First-principles data

| crystal | space group | theory | mixing energy relative to Cd2Hg2SeTe3 and Cd2Hg2SeS3 in the P3m1 structure [meV per atom] |
|---|---|---|---|
| Cd4Hg4Se2TeS5 | Cm | GGA-PBEsol | 4.925 |
| Cd2Hg2SeTe2S | Cm | r²SCAN | 6.658 |